rhombohedral Lu₆MoO₁₂
functional: GGA-PBEsol
elastic constant C33: 282.4 GPa
elastic constant C44: 78.28 GPa
Poisson's ratio (Hill average): 0.312
longitudinal speed of sound in a polycrystal: 5.203 km/s
transverse speed of sound in a polycrystal: 2.719 km/s
elastic Debye temperature: 389.5 K